Simulation summary

formula & space group & theory & shear modulus [GPa] & Young's modulus [GPa] \\
\hline
Sc3SbTe3 & P-3 & r2SCAN+rVV10 & 31 & 75 \\
HgBeTe2 & P42/m & r2SCAN+rVV10 & 7 & 17 \\
AcTaO$_4$ & Cmc2$_1$ & DFT-PBEsol & 71 & 182 \\
ordered Pb$_{13}$Te$_{0.5}$Se$_{13.5}$ & I4/mmm & DFT (r2SCAN) & 25 & 65 \\
TiIrGe & F-43m & DFT (r2SCAN) & 52 & 143 \\
ordered SiTe$_{0.5}$Se$_{1.5}$ & P4$_2$nm & r2SCAN+rVV10 & 14 & 36 \\
Tl$_2$ThTe$_3$ & C2/m & DFT (r2SCAN) & 15 & 37 \\
Sr$_2$NBr & R-3m & DFT (r2SCAN) & 31 & 77 \\
Ba$_2$TiO$_3$(TeO$_3$) & R3 & DFT (r2SCAN) & 20 & 55 \\
CsNi$_{12}$N$_4$ & P4/mmm & DFT (r2SCAN) & 24 & 63 \\
Rb$_2$HfGeO$_5$ & Cmcm & DFT (r2SCAN) & 51 & 134 \\
palmierite-type Sr$_3$V$_2$O$_8$ & - & DFT (r2SCAN) & 39 & 102 \\
Al$_2$Ti$_3$Se$_8$Br$_2$ & R-3m & r2SCAN+rVV10 & 12 & 32 \\
high-temperature monoclinic BiPO$_4$ & - & r2SCAN+rVV10 & 37 & 95 \\
Al$_4$Ge$_3$O$_{12}$ & P2/m & DFT (r2SCAN) & 116 & 292 \\
ScHfN & R3m & DFT (r2SCAN) & 84 & 211 \\